Calculations on monoclinic HfNbAu$_6$ in C2/m with r2SCAN yield an imaginary part of the interband dielectric function at 3 eV of 12 and an imaginary part of the interband dielectric function at 5 eV of 9.9. With r2SCAN, we obtain for monoclinic LaY$_2$Pd$_4$Ga$_2$ in C2/m an imaginary part of the interband dielectric function at 0.5 eV of 84, an imaginary part of the interband dielectric function at 0.75 eV of 52, an imaginary part of the interband dielectric function at 1 eV of 33, an imaginary part of the interband dielectric function at 1.25 eV of 28, an imaginary part of the interband dielectric function at 1.5 eV of 19 and an imaginary part of the interband dielectric function at 2 eV of 11. Calculations on Ca2AuTe in Cmcm with r2SCAN+rVV10 yield an imaginary part of the interband dielectric function at 0.5 eV of 3.6, an imaginary part of the interband dielectric function at 0.75 eV of 2.0, an imaginary part of the interband dielectric function at 1 eV of 1.7, an imaginary part of the interband dielectric function at 1.25 eV of 2.0, an imaginary part of the interband dielectric function at 1.5 eV of 2.3 and an imaginary part of the interband dielectric function at 2 eV of 3.0. With r2SCAN, we obtain for rhombohedral Sc$_2$MgO in R$\bar{3}$m an imaginary part of the interband dielectric function at 0.5 eV of 41, an imaginary part of the interband dielectric function at 0.75 eV of 50, an imaginary part of the interband dielectric function at 1 eV of 28, an imaginary part of the interband dielectric function at 1.25 eV of 26, an imaginary part of the interband dielectric function at 1.5 eV of 17 and an imaginary part of the interband dielectric function at 2 eV of 15. Calculations on tetragonal Fe$_4$Pt$_5$Ag in P4/mmm with r2SCAN yield an imaginary part of the interband dielectric function at 3 eV of 16 and an imaginary part of the interband dielectric function at 5 eV of 6.2. Calculations on hexagonal HfZr$_5$ in P6/mmm with r2SCAN yield an imaginary part of the interband dielectric function at 3 eV of 19 and an imaginary part of the interband dielectric function at 5 eV of 7.9. Calculations on tetragonal CaRh$_2$Al$_9$ in I4$_1$/amd with r2SCAN yield an imaginary part of the interband dielectric function at 0.5 eV of 88, an imaginary part of the interband dielectric function at 0.75 eV of 57, an imaginary part of the interband dielectric function at 1 eV of 35, an imaginary part of the interband dielectric function at 1.25 eV of 31, an imaginary part of the interband dielectric function at 1.5 eV of 36 and an imaginary part of the interband dielectric function at 2 eV of 27. Calculations on orthorhombic Rh$_2$ZrGe in Cmcm with r2SCAN yield an imaginary part of the interband dielectric function at 0.5 eV of 30, an imaginary part of the interband dielectric function at 0.75 eV of 26, an imaginary part of the interband dielectric function at 1 eV of 24, an imaginary part of the interband dielectric function at 1.25 eV of 25, an imaginary part of the interband dielectric function at 1.5 eV of 24 and an imaginary part of the interband dielectric function at 2 eV of 19. With r2SCAN, we obtain for HfNi4Zn8 in I4/mmm an imaginary part of the interband dielectric function at 0.5 eV of 118, an imaginary part of the interband dielectric function at 0.75 eV of 65, an imaginary part of the interband dielectric function at 1 eV of 36, an imaginary part of the interband dielectric function at 1.25 eV of 22, an imaginary part of the interband dielectric function at 1.5 eV of 16 and an imaginary part of the interband dielectric function at 2 eV of 18. Calculations on tetragonal Hf$_2$CuAs$_3$ in P$\bar{4}$m2 with r2SCAN yield an imaginary part of the interband dielectric function at 0.5 eV of 24, an imaginary part of the interband dielectric function at 0.75 eV of 26, an imaginary part of the interband dielectric function at 1 eV of 29, an imaginary part of the interband dielectric function at 1.25 eV of 21, an imaginary part of the interband dielectric function at 1.5 eV of 20 and an imaginary part of the interband dielectric function at 2 eV of 17. With r2SCAN, we obtain for monoclinic Sc$_8$C$_2$N$_3$ in C2/m an imaginary part of the interband dielectric function at 0.5 eV of 19, an imaginary part of the interband dielectric function at 0.75 eV of 17, an imaginary part of the interband dielectric function at 1 eV of 9.6, an imaginary part of the interband dielectric function at 1.25 eV of 7.2, an imaginary part of the interband dielectric function at 1.5 eV of 8.9 and an imaginary part of the interband dielectric function at 2 eV of 12. With r2SCAN, we obtain for hexagonal TiPt$_3$ in P6$_3$/mmc an imaginary part of the interband dielectric function at 0.5 eV of 30, an imaginary part of the interband dielectric function at 0.75 eV of 39, an imaginary part of the interband dielectric function at 1 eV of 40, an imaginary part of the interband dielectric function at 1.25 eV of 36, an imaginary part of the interband dielectric function at 1.5 eV of 43 and an imaginary part of the interband dielectric function at 2 eV of 42. Calculations on tetragonal Ag$_3$Zn$_4$ in I4/mmm with r2SCAN yield an imaginary part of the interband dielectric function at 3 eV of 11 and an imaginary part of the interband dielectric function at 5 eV of 2.7. Calculations on SrLaCu4 in Pmmm with r2SCAN yield an imaginary part of the interband dielectric function at 3 eV of 9.1 and an imaginary part of the interband dielectric function at 5 eV of 3.7. Calculations on monoclinic Dy$_2$Rh$_3$Si$_5$ in C2/c with r2SCAN yield an imaginary part of the interband dielectric function at 0.5 eV of 57, an imaginary part of the interband dielectric function at 0.75 eV of 36, an imaginary part of the interband dielectric function at 1 eV of 28, an imaginary part of the interband dielectric function at 1.25 eV of 26, an imaginary part of the interband dielectric function at 1.5 eV of 19 and an imaginary part of the interband dielectric function at 2 eV of 15. With r2SCAN, we obtain for orthorhombic Pd$_5$Ga$_2$ in Pnma an imaginary part of the interband dielectric function at 0.5 eV of 70, an imaginary part of the interband dielectric function at 0.75 eV of 71, an imaginary part of the interband dielectric function at 1 eV of 48, an imaginary part of the interband dielectric function at 1.25 eV of 36, an imaginary part of the interband dielectric function at 1.5 eV of 35 and an imaginary part of the interband dielectric function at 2 eV of 22. With r2SCAN, we obtain for tetragonal La$_2$Pd$_4$ZnSb$_3$ in P$\bar{4}$m2 an imaginary part of the interband dielectric function at 3 eV of 9.7 and an imaginary part of the interband dielectric function at 5 eV of 7.0. Calculations on tetragonal Ru$_5$AlGe$_4$ in P4/mmm with r2SCAN yield an imaginary part of the interband dielectric function at 0.5 eV of 28, an imaginary part of the interband dielectric function at 0.75 eV of 11, an imaginary part of the interband dielectric function at 1 eV of 8.8, an imaginary part of the interband dielectric function at 1.25 eV of 12, an imaginary part of the interband dielectric function at 1.5 eV of 12 and an imaginary part of the interband dielectric function at 2 eV of 13. Calculations on monoclinic SrCaLa$_2$Te$_4$ in P2/m with r2SCAN+rVV10 yield an imaginary part of the interband dielectric function at 0.5 eV of 1.6, an imaginary part of the interband dielectric function at 0.75 eV of 6.7, an imaginary part of the interband dielectric function at 1 eV of 1.8, an imaginary part of the interband dielectric function at 1.25 eV of 1.5, an imaginary part of the interband dielectric function at 1.5 eV of 2.7 and an imaginary part of the interband dielectric function at 2 eV of 1.9. Calculations on Ba3Ga2Ge4 in C2/m with r2SCAN yield an imaginary part of the interband dielectric function at 0.5 eV of 28, an imaginary part of the interband dielectric function at 0.75 eV of 13, an imaginary part of the interband dielectric function at 1 eV of 8.5, an imaginary part of the interband dielectric function at 1.25 eV of 8.6, an imaginary part of the interband dielectric function at 1.5 eV of 9.2 and an imaginary part of the interband dielectric function at 2 eV of 12. Calculations on monoclinic Nb$_3$NiSi$_3$ in C2/m with r2SCAN yield an imaginary part of the interband dielectric function at 3 eV of 16 and an imaginary part of the interband dielectric function at 5 eV of 11. With r2SCAN, we obtain for cubic ZrNiCuGa in F$\bar{4}$3m an imaginary part of the interband dielectric function at 3 eV of 18 and an imaginary part of the interband dielectric function at 5 eV of 14. Calculations on tetragonal Hf$_2$Zr in I4/mmm with r2SCAN yield an imaginary part of the interband dielectric function at 3 eV of 12 and an imaginary part of the interband dielectric function at 5 eV of 8.8. Calculations on orthorhombic ScTa$_3$C$_4$ in Cmmm with r2SCAN yield an imaginary part of the interband dielectric function at 0.5 eV of 52, an imaginary part of the interband dielectric function at 0.75 eV of 16, an imaginary part of the interband dielectric function at 1 eV of 10, an imaginary part of the interband dielectric function at 1.25 eV of 8.0, an imaginary part of the interband dielectric function at 1.5 eV of 6.4 and an imaginary part of the interband dielectric function at 2 eV of 5.9.